Calculated properties

hexagonal PtSi (platinum silicide) [P63mc] was studied in DFT-PBE, where its bulk elastic modulus equals 101 GPa.

monoclinic SnSi3O8 [C2] was studied in DFT (LDA), where its formation enthalpy equals -2.7 eV/atom.

orthorhombic GeSnO4 [Cmmm] (+1.5% uniaxial strain along [010]) was studied in LDA (VWN), where its calculated E_gap equals 0.8 eV.

trigonal GaAlAs2 [P3m1] was studied in DFT-PBEsol (remark: without LO-TO splitting), where its highest phonon wavenumber at q = 0 (without LO–TO splitting) equals 354 1/cm.

Zr2SiN4 [Cc] was studied in DFT-PBE, where its calculated smallest direct gap equals 2.185 eV.

KPtS6I [P312] was studied in MACE-MPA-0 (machine-learned potential) (remark: without LO-TO splitting), where its highest phonon wavenumber at q = 0 (without LO–TO splitting) equals 326 1/cm.

Within GFN1-xTB (tight binding), orthorhombic SiSn [Imm2] (-1.2% biaxial strain in the (001) plane) is found to have an average volume per atom of 27 A^3/atom.

Within PET-MAD-S 1.6+D3(BJ) (machine-learned potential), NaLiTaNbO6 [R3] (+3.6% biaxial strain in the (0001) plane) is found to have an average volume per atom of 12 A^3/atom.

Within DFT-PBEsol, cubic sodium hexafluoroarsenate [Fm-3m] (on the lattice of NaPF6) is found to have a low-frequency dielectric constant of 3.

Within PBE+SOC, BaNi2As2 [C2/m] (+0.8% biaxial strain in the (001) plane) is found to have a DOS within ~0.2 eV of EF of 0.701 states/eV per atom.

Within DFT-PBEsol, tetragonal IrAg2CuAl2 [P-4m2] (at 12 GPa) is found to have an average volume per atom of 16 A^3/atom.

fcc silver was studied in DFT-PBE, where its elastic constant C44 equals 43.75 GPa, its polycrystalline Poisson's ratio ν (Hill average) equals 0.359, its polycrystalline longitudinal sound velocity equals 3.617 km/s, its transverse sound velocity vt of the polycrystalline aggregate equals 1.696 km/s and its Debye temperature from elastic wave velocities equals 217.6 K. Experiment gives it a C44 of 46.12 GPa (single crystal, 293 K, adiabatic), a Poisson's ratio of 0.37 (fcc, annealed), a longitudinal speed of sound of 3.6 km/s (approximate), a transverse speed of sound of 1590 m/s (from measured elastic properties) and a Debye temperature of 225 K (bulk).